Simulation summary

the reaction CH2NH* → CHNH* + H* on MnP-type RhSi(011) was studied in non-spin-polarized r²SCAN+rVV10//rev-vdW-DF2 in VASP (remark: the same calculation in rev-vdW-DF2 missed its lab check; these minima needn't be the lowest), where its forward barrier from the local minimum just before the transition state equals 0.685 eV and its reverse barrier from the local minimum just after the transition state equals 0.788 eV. Be on C's site in 4H-SiC (P63mc) (on the quasi-cubic site of C, net spin 0 μB at charge +2 and 1 μB at charge +1, in a metastable form at charge +1) was studied in r2SCAN (remark: it has rearranged away from the named sites; one charge is never the lowest (negative U); such values missed their lab check), where its emission width at 0 K (electron capture at charge +2) equals 0.36 eV and its emission width at 0 K (hole capture at charge +1) equals 0.37 eV. Within HSE06 on r²SCAN geometries, a Ga atom (bonded to 5 O at 1.86 to 2.07 Å) in amorphous GaZnO_x (Ga/Zn = 5/1) (quenched structure 2, no defects) (remark: such values missed their lab check; a learned potential made the glass) is found to have a quadrupole coupling C_Q of ⁷¹Ga of -17.9 MHz. EtOH adsorbed on α-cristobalite SiO2(101) with 2.4 OSiMe3 and 2.4 OH per nm² (non-dissociative adsorption, θ = 0.61 nm⁻²) was studied in r²SCAN+rVV10 (remark: one of several forms of this termination), where its shortest hydrogen bond (O-H···O, from the surface's H to the acceptor) equals 1.70 Å. Within r²SCAN-D4//ωB97X-D3(BJ), the gas-phase ligand exchange SiH(CH3)3 + Zn(C2H5)2 → Si(CH2CH3)(CH3)3 + ZnH(C2H5) (remark: not checked against measurements) is found to have an activation enthalpy at 298 K (from separated reactants, singlet path) of 125.8 kJ/mol. Within HSE06, O on N's site in a stack of amorphous HfO2 and amorphous SiO2 between TiN(001) electrodes with 1.7 more O per nm² (4.2 Å inside the electrode from interface 1 (with the amorphous HfO2), at a site bonded to 6 Ti, 8.6×10¹³ per cm²) (remark: one site in one model) is found to have a Bader charge of the O atom of -1.50 e. Within harmonic transition-state theory on r²SCAN+rVV10//rev-vdW-DF2, the reaction Hf(N(CH3)2)2N* → Hf(N(CH3)2)2* + N* on Hf/N-terminated HfN(100) (remark: the same calculation in rev-vdW-DF2 missed its lab check on barriers; the program warned about an electronic state) is found to have a log10 of the forward rate constant in s⁻¹ (200 °C) of -20.6, a log10 of the forward rate constant in s⁻¹ (300 °C) of -14.6, a log10 of the forward rate constant in s⁻¹ (400 °C) of -10.4 and a log10 of the backward rate constant in s⁻¹ (300 °C, per site at unit coverages) of 6.8. *SiH3N(C(CH3)(NCH3))(CH3) → *Me-amd + *SiH3 on RuSi(110) (CsCl type, Ru/Si-term.) (Me-amd: N,N'-dimethylacetamidinate) was studied in RPBE//rev-vdW-DF2 (remark: not checked against measurements), where its reaction energy (each species adsorbed separately) equals -0.11 eV. Within r²SCAN ΔSCF on r²SCAN+rVV10 geometries, an N atom (bonded to 2 H and C, and to Ru of the surface) of intact adsorbed aniline on clean RuAl(110) (surface coverage 1.00 nm⁻²) (remark: its lab check passed, but had no case like this) is found to have a core-level N 1s binding energy (from the Fermi level, calibrated to one measured line) of 400.44 eV. A Ga atom (bonded to 5 O; 2.51 Å from the defect) at interstitial H (charge -1; as a hydroxyl; nearest metals Ga at 2.5 Å, Ga at 2.5 Å, Zn at 2.6 Å, Zn at 3.0 Å and In at 3.3 Å) in amorphous InGaZnO4 was studied in HSE06 on r²SCAN geometries (remark: such values missed their lab check; a learned potential made the glass; it may ionize in a larger cell; metals trap two of the electrons, and in HSE06 such forms are almost never as stable as charge +1; includes a lasting rearrangement of the glass), where its quadrupole coupling C_Q of ⁷¹Ga equals -12.3 MHz. Within a collision-limit estimate on ωB97M(2)//PBE0-D3(BJ), the gas-phase reaction GaF3(PH3) → GaF3 + PH3 (remark: not checked against measurements) is found to have a log10 of an upper bound on the high-pressure rate constant in s⁻¹ (200 °C) of 7.6, a log10 of an upper bound on the high-pressure rate constant in s⁻¹ (300 °C) of 9.2 and a log10 of an upper bound on the high-pressure rate constant in s⁻¹ (400 °C) of 10.4. gaseous MoEtCl3⁻ (quartet, anion of: trichloro(ethyl)molybdenum) was studied in B2GP-PLYP-D3(BJ)//ωB97X-D3(BJ) (remark: the doublet is spin-contaminated, so the true gap may differ much), where its electronic energy of the doublet relative to the quartet equals 0.57 eV.